Calculated properties

Within LDA, nitrogen substituting for carbon (site 5 of 8) in C8 Mo1 Si7 in R3m, #160 (12.5% N doping) is found to have a density of states within about 0.4 eV of the Fermi level of 0.219 states/eV per atom.
The (100) face of Mo3 Nb2 in C2/m, #12 (t$_{film}$ = 6.5 Å) was studied in SevenNet-0 (machine-learned potential), where its surface energy equals 2.90 J/m2.
Within HSE06+D3(BJ), germanium substituting for aluminum (site 2 of 2) in Al2 B3 N5 in R3m, #160 (sublattice concentration 1/8) is found to have a theoretical widest gap near the Fermi level of 3.568 eV and a theoretical gap between filled and empty levels of 0.000 eV.
The (110) face of 3C-silicon carbide (9.2 Å film with H-terminated surfaces) was studied in r²SCAN, where its electron affinity equals 2.86 eV.
The (11-20) face of Be2 Cd2 S3 Te1 in P3m1, #156 (t$_{film}$ = 5.9 Å) was studied in MACE-MPA-0 (machine-learned potential), where its surface energy equals 0.05 J/m2.
Within GGA-PBEsol, the (11-20) face of Cd1 Hg1 Te2 in P3m1, #156 (t$_{film}$ = 6.9 Å) is found to have an ionization energy of 5.30 eV.
Zr10AlGaSn6 in P-31m was studied in MS2 (remark: doubtful: it includes the strain energy of another functional's geometry), where its formation energy equals -0.75 eV/atom.
Ag2 Cu2 O1 S1 in Cmm2, #35 was studied in PBE+U, where its mean electron effective mass equals 0.42 m_e.
Within PBE+D3(BJ), a sheet of PbMnCl2I2 in P2/m (1 layer) is found to have a cleavage energy of 0.22 J/m2.
Within PET-OMat-S (machine-learned potential), LuReNiAl in F-43m (remark: without LO-TO splitting) is found to have a highest zone-center phonon frequency of 254 cm-1.
A 2D form of Ga1 In3 Se4 in Pm, #6 (layer count 1) was studied in HSE, where its theoretical band gap equals 2.45 eV.
Within GGA-PBE, the neutral aluminum vacancy (site 1 of 2) in Al2 In1 N3 in Cmc2$_{1}$, #36 (supercell of 24 atoms) is found to have a net spin moment of the cell of 2.928 μB and a largest spin moment on one atom of 0.238 μB.